SevenNet-l3i5 (machine-learned potential) run on SnCoRu2 (Pm-3m) finished: formation energy = 0.1 eV atom⁻¹
DFT (r2SCAN) run on Na4CuPdF8 (P-1), -1.2% biaxial strain in the (001) plane finished: largest local spin magnetic moment μ_spin = 0.765 μ_B, strain energy = 0.916 meV/atom, mean in-plane stress (negative in compression) = -1.001 GPa